Compound & Symmetry & Case & Method & Remark & Result \\
\hline
Ti$_2$TaIr & Ama2, no. 40 & - & RPA@r²SCAN & - & E$_f$ -0.5 eV per atom \\
C$_8$H$_9$NOS & P$\bar{1}$, no. 2 & at 1.5 GPa & r²SCAN+rVV10 & doubtful & electron band mass 2.91 m0 \\
Mg$_3$RuPd$_2$InGe$_2$ & Amm2, no. 38 & - & r²SCAN+rVV10+SOC & - & E$_f$ -0.4 eV per atom \\
Ba2VO4 & I4/mmm & - & PBEsol & - & E$_f$ -2.8 eV per atom \\
C7H5IO2 & P21 & at 1.5 GPa & rMGGAC & - & harmonic mean of the directional hole effective masses 1.519 m0 \\
Ti$_2$Mo$_2$C$_3$ & R3m, no. 160 & on the lattice of Ti2Cr2C3 & r2SCAN & - & density of electronic states g(E) within roughly 0.2 eV on either side of the Fermi level 0.492 states/eV per atom \\
PbGe2SeTe2 & Cm & - & HSE06@PBE & - & computed energy band gap 0.7 eV \\
C7H3BrN4 & P21 & at 1.5 GPa & rVV10 & doubtful: the cell isn't fully relaxed & electron band mass 3.10 m0 \\
Ba2Mg4AlSn3 & P-4m2 & - & PBEsol & - & density of electronic states g(E) within roughly 0.2 eV on either side of the Fermi level 0.344 states/eV per atom \\
Pb2SSe & R3m & - & rVV10 & - & E$_f$ -0.6 eV per atom \\
La$_2$Cu$_4$P$_3$ & I$\bar{4}$m2, no. 119 & on the lattice of La2Pd4P3 & optB86b-vdW & - & density of electronic states g(E) within roughly 0.2 eV on either side of the Fermi level 0.528 states/eV per atom \\
Li2Au2SeS & C2/m & +1% biaxial strain in the (010) plane & PBEsol & - & cell volume per atom 24 Å³/atom \\